First-principles data

Task: estimate the HISS result for an Al_Zn-V_O pair in monoclinic InGaZnO4 (P2/m) (cation-ordered cell, O site with 3 In + 1 Zn neighbours and average bond length 2.12 Å, M = 0 μB at charge +3, M = 1 μB at charge +2) (remark: one charge is never the lowest (negative U); the pair isn't bound at some charges; such barriers missed their lab check, and real ones can be far lower).
Answer: classical barrier for hole capture at charge state +2 (configuration-coordinate diagram) 1.02 eV

Q: What does r²SCAN+rVV10 give for the etch step (*O)SiF3 + HF(g) + H2O(g) → *OH + H2O(g) + SiF4(g) (HF breaking the last Si-O back bond, with H2O as the proton's relay; once the site has reacted with 1 HF) on α-quartz SiO2(0001) with 9.7 F per nm² (1.44 nm² cell) (remark: the saddle covers only a later part of the step)?
A: The zero-point contribution to the activation barrier measured from the adsorbed reactant is 0.05 eV and the zero-point vibrational energy (ZPVE) contribution to the transition state energy relative to isolated reactants is 0.21 eV.

Q: What does r2SCAN give for interstitial Ti in monoclinic HfO2 (P21/c) (net spin 1 μB at charge -1 and 0 μB at charge -2) (remark: one charge would lose its carrier to a band; such energies were too low in their lab check)?
A: The vertical optical transition energy for electron ionization at q = -2 is 0.54 eV.

Task: estimate the DD-PBE0 on HSE06 geometries result for Pt on Si's site next to interstitial C in diamond cubic Si (Fd-3m) (charge +1, spin 1/2, about Cs symmetry, nucleus: Si with 4 Si at 2.34 to 2.37 Å, 3.43 Å from the atom with the most spin, mean of 2 alike).
Answer: spin density integrated over the atom's Voronoi cell 0.029 electrons